DFT results

Task: estimate the LDA result for ordered GaP0.6As0.4 [R3m] (remark: doubtful: it includes the strain energy of another functional's geometry).
Answer: formation energy -0.38 eV/atom

Q: What does GGA-PBE give for a freestanding sheet of Hf3TeSe2S3?
A: The E_vac − E_CBM is 5.00 eV.